Computed values

Crystal, Space group, Method, Remark, Energy relative to the composition-weighted average of Ga5AlP3As3 and Ga5AlN3As3 in their Pm forms [meV per atom]
Ga5AlP2NAs3, Pm, HSE03, doubtful: it includes the strain energy of another functional's geometry, 47.00
Ga5AlPN2As3, #6, SCAN, doubtful: it includes the strain energy of another functional's geometry, 72.39